1. diamond-cubic Ge (space group Fd-3m), Al on Ge's site next to N on Ge's site, at the measured lattice, charge -1, spin 1/2, about Cs symmetry, nucleus: Ge with 4 Ge at 2.44 to 2.45 Å, 2.45 Å from the atom with the most spin, mean of 2 alike: HSE06 (remark: this charge is never the stable one; the isotropic part lacks core polarization) isotropic ⁷³Ge hyperfine constant -5.68 MHz, anisotropic ⁷³Ge hyperfine coupling constant b (A∥ = a + 2b) -2.00 MHz